Computed values

Formula  Space group  Functional  L* value  Colour parameter a*  CIELAB b* (+ yellow, − blue)  Chroma (C*ab)
ScHf  Pmmn, orthorhombic  DFT-r2SCAN  78  -1  -2  3